r²SCAN ΔSCF gives an O atom (neighbours Ga at 1.82 Å (which has 4 O), Zn at 2.04 Å (3 O), In at 2.10 Å (5 O); 2.38 Å from the defect) at an O vacancy (charge +2; the missing O was bonded to 2 In, 1 Ga and 1 Zn; nearest metals Zn at 1.8 Å, Ga at 2.5 Å, In at 2.6 Å, In at 2.7 Å and Zn at 3.5 Å) in amorphous oxide with a metal composition of In:Ga:Zn = 4:2:3 (remark: not checked against measurements; a learned potential made the glass; the structure isn't a minimum in HSE06; without the cell's charged background, about 0.2 eV higher per unit of positive charge) an O 1s chemical shift in binding energy, referenced to the average of all O sites in the defect-free film of 0.21 eV.
HSE06 ΔSCF on r²SCAN geometries predicts that an O atom (neighbours Zn at 1.99 Å (which has 4 O), In at 2.15 Å (4 O), In at 2.18 Å (5 O), In at 2.34 Å (6 O); 1.94 Å from the defect) at an O vacancy (charge +2; the missing O was bonded to 2 In and 2 Zn; nearest metals Zn at 2.0 Å, In at 2.2 Å, In at 2.5 Å, Zn at 2.6 Å and Ga at 3.1 Å) in InGaZnO₄ (amorphous) (remark: not checked against measurements; a learned potential made the glass; includes a lasting rearrangement of the glass; without the cell's charged background, about 0.2 eV higher per unit of positive charge) has an O 1s chemical shift in binding energy, referenced to the average of all O sites in the defect-free film of 0.35 eV.
r²SCAN ΔSCF predicts that the vacancy-C pair (VO–CSi) in alpha-quartz SiO₂ (space group P3₂21, trigonal) (charge +2, atom: O with 1 C at 1.29 Å and 1 Si at 1.73 Å, 1.3 Å from the defect) (remark: such values missed their lab check; an unsure alignment) has a ΔE_B(O 1s) relative to the perfect crystal of 3.61 eV and an initial-state O 1s binding-energy shift with respect to the pristine crystal of 3.70 eV.
r²SCAN ΔSCF predicts that the Zr self-interstitial (Zrᵢ) in monoclinic ZrO₂ (charge +4, atom: O with 4 Zr at 1.98 to 2.28 Å, 2.0 Å from the defect) (remark: such values missed their lab check) has an oxygen 1s core-electron binding energy minus its value at the same site in the defect-free lattice of 1.64 eV, an O 1s BE shift referenced to the mean over O sites in the pristine host of 1.42 eV, an initial-state term of ΔE_B(O 1s) (defective minus perfect crystal, same site) of 1.66 eV and a final-state term of the O 1s CLS (referenced to the equivalent site in the defect-free bulk) of -0.02 eV.
HSE06 ΔSCF on r²SCAN+rVV10 geometries gives an O atom (in HMoO3; bonded to Mo, and to Hf of the surface; one of 2 alike) of the adsorbed product of the step O-MoO2Cl* + H2O → O-MoO2(OH)* + HCl (earlier: MoO2Cl2 binds at O-H and loses Cl as HCl) on hydroxylated monoclinic HfO2(-111), with 2.3 terminal OH and 2.3 bridging OH per nm² (coverage 0.76 per nm²) (remark: not checked against measurements; the product may have lower forms) an O 1s binding energy shift relative to O bonded to Mo in gas-phase MoO₂Cl₂ of -2.51 eV.
r²SCAN ΔSCF predicts that an O atom (bonded to 4 Hf at 2.14 to 2.33 Å; 4.2 Å into the amorphous HfO2 from the electrode's outer plane) in a stack of TaN(001)/a-HfO₂/TaN(001) stack with 4.8 extra O atoms per nm² (remark: atoms' shifts narrowly missed their lab check; one small model of the interface; the stack has a lower, rebuilt form; the shift's zero is unsure by a few tenths of an eV) has an O 1s binding energy shift relative to the average in amorphous HfO₂ at 3 to 5.5 Å from the metal of 0.15 eV.
HSE06 ΔSCF gives an O atom (bonded to 3 Al at 1.74 to 1.79 Å; 2.3 Å from the defect's centre; 5.2 Å into the amorphous Al2O3 from the interface) at an O vacancy (charge 0; 4.2 Å into the amorphous Al2O3 from the interface) in a stack of amorphous Al₂O₃ film on amorphous In₃GaZn₂O₈ (remark: atoms' shifts narrowly missed their lab check; one small model of the interface) a ΔE_B(O 1s) relative to the same atom in the defect-free system of -0.16 eV.
HSE06 ΔSCF predicts that an O atom (bonded to 2 Si at 1.61 Å with an angle of 152°; 5.7 Å into the amorphous SiO2 from the interface) in a stack of SiO₂ on the Si₃N₄ substrate in model 2 (remark: atoms' shifts narrowly missed their lab check; one small model of the interface) has an O 1s binding energy shift relative to the average inside the amorphous SiO₂ of -0.14 eV.